Simulation summary

HgMg2S8Zn5 (P3m1, #156) by HSE06 → theoretical widest band gap in the vicinity of the Fermi level 2.170 eV, theoretical electronic gap between occupied and empty levels 2.170 eV
BaCaMnTe3 (Cmcm), neutral Mn-on-Te antisite (6-fold site), 36-atom cell by HSE03 (remark: not the ground state) → theoretical widest band gap in the vicinity of the Fermi level 0.860 eV, theoretical electronic gap between occupied and empty levels 0.646 eV, net μ_spin per cell 33 μ_B, largest on-site spin moment 4.562 μ_B
AlCu2InSSe3 (P1, #1), neutral antisite copper on the aluminum sublattice (Cu(Al)), simulation box of 40 atoms by HSE06 (remark: doubtful: a hybrid seldom loses a moment, so this one has probably kept a false state from its start) → theoretical widest band gap in the vicinity of the Fermi level 1.298 eV, theoretical electronic gap between occupied and empty levels 0.000 eV, net μ_spin per cell 0.000 μ_B, largest on-site spin moment 0.020 μ_B
S7Se3W5, freestanding sheet by HISS → theoretical widest band gap in the vicinity of the Fermi level 2.428 eV, theoretical electronic gap between occupied and empty levels 2.428 eV